When Zn₃KRbTe₄ [No. 46] is calculated with r²SCAN+rVV10, the formation energy is -0.80 eV/atom.
We ran r2SCAN on the (131) face of PtLaSi₂ [No. 63] and found that its surface energy is 1.26 J/m2.
When Hf(TeO3)2 [Pa-3] (temperature: 300) is calculated with Boltzmann equation in r²SCAN+rVV10, the mean width of the phonons, as a share of their frequency, at 300 K by the Boltzmann equation in r2SCAN is 29.10 %.
We ran r2SCAN on Al₂Zn₂SbAsTe₂ [No. 4] and found that its bulk modulus is 56 GPa.
When NbSc₂RbO₆ [No. 148] is calculated with PBE0, of the electrons alone, at long wavelengths, the birefringence is 0.359 and the refractive index is 1.749.
We ran r2SCAN on Fe2Co3NiAlSi [R3m] and found that its largest atomic moment is 3.11 μB, its magnetisation is 1.44 T, its size of the spin polarisation at Fermi level is 62 % and its lead of parallel spins over the best other order is 19 meV per magnetic atom.
We ran r²SCAN+rVV10 on Mg₅ZnNO₁₀H₇F₄ [No. 4] and found that its formation energy is -2.05 eV/atom.
When CoKO₂ [No. 129] (temperature: 300) is calculated with r²SCAN+U+rVV10, the share of the heat-carrying phonons' scattering that is by four-phonon collisions at 300 K by the Boltzmann equation in r2SCAN+U is 12.0 % and the free path beyond which half of the heat is carried at 300 K by the Boltzmann equation in r2SCAN+U is 21.2 nm.
We ran linear response in r²SCAN on Er2Ni2Si3 [Cmcm] and found that its electron-phonon coupling λ is 0.35.
When the (100) face of barium orthotitanate [No. 42] is calculated with r2SCAN, the ionization potential is 3.40 eV.
We ran r²SCAN+D4 with independent particles and HSE06's gap, at long wavelengths on Ga2Ge2TeSe [R3m] and found that its long-wave birefringence by independent particles is 0.005 and its long-wave refractive index by independent particles is 3.17.
When PbTl₂S₂ [No. 166] is calculated with r²SCAN+rVV10, the formation energy is -0.52 eV/atom.
When Al₆Ca₂SrBa₆O₁₈ [No. 166] (temperature: 600) is calculated with Boltzmann equation in r²SCAN, the mean lattice thermal conductivity in r2SCAN at 600 K is 1.16 W/(m K), the lattice thermal conductivity in its worst direction at 600 K by the Boltzmann equation in r2SCAN is 1.10 W/(m K), the ratio of the best direction's lattice thermal conductivity to the worst's at 600 K by the Boltzmann equation in r2SCAN is 1.09, the mean width of the phonons, as a share of their frequency, at 600 K by the Boltzmann equation in r2SCAN is 7.80 % and the share of the lattice thermal conductivity that is tunnelling between modes at 600 K by the Boltzmann equation in r2SCAN is 53.00 %.
We ran r²SCAN+U on Ti₂Li₃O₅ [No. 12] and found that its calculated band gap is 0.54 eV.
When Sn₂Ti₂Cd₃CaO₁₂ [No. 1] is calculated with HSEsol, the magnetic moment is 0.00 μB/atom.
We ran r²SCAN+rVV10 on SC16 gallium arsenide and found that its magnetic moment is 0.00 μB/atom.
We ran HSE06 with spin-orbit coupling where it matters, at 300 K on Mg₇NaK₆H₈F₁₃ [No. 99] and found that its density-of-states mass of the holes in HSE06 is 0.96 mₑ.
We ran r²SCAN+rVV10 on the (111) face of Bi₂Th [No. 129] and found that its work function is 4.10 eV.
When the (010) face of In₃NaS₅ [No. 55] is calculated with r2SCAN, the ionization potential is 5.99 eV.
When Zn3SnGeTe5 [R3m] is calculated with an independent-particle absorption spectrum (r²SCAN, shifted to HSE06's gap), the calculated height of the onset of absorption above the band gap is 0.14 eV, the birefringence at 589 nm is 0.905 and the refractive index at 589 nm is 5.07.
We ran r²SCAN+rVV10 on Tc₂YSi₂ [No. 139] and found that its formation energy is -0.66 eV/atom.
We ran HSE06 on SnGa₂Te₄ [No. 97] and found that its calculated least direct gap is 1.36 eV.
We ran r2SCAN on Ga₂YLaO₆ [No. 146] and found that its static dielectric constant is 24.4.
When WBSe₃ [No. 160] is calculated with r²SCAN+rVV10, the Debye mean of the sound speeds is 2.13 km/s, the highest sound speed in any direction is 5.44 km/s, the lowest sound speed in any direction is 1.39 km/s, the acoustic impedance of a polycrystal is 28.2 MRayl and the least lattice thermal conductivity at 300 K by Cahill's model is 0.62 W/(m K).